{"formula": "hydroxylated (1̄11) face of monoclinic-phase ZrO₂ bearing 4.5 bridging OH groups per square nanometer", "case": "surface Zr atom (bonded to 6 O and H, and to C of the adsorbate; 1.3 Å below the adsorbate-free surface's top heavy atom) beside intact adsorbed InMe3, areal coverage of 0.75 per square nanometer", "xc": "r²SCAN on r²SCAN+rVV10 geometries", "remark": "a bond of the surface opens", "atoms-in-molecules (AIM) charge on Zr in the ground state [e]": 2.65, "atoms-in-molecules (AIM) charge on Zr with the core vacancy present and its charge counted [e]": 2.66}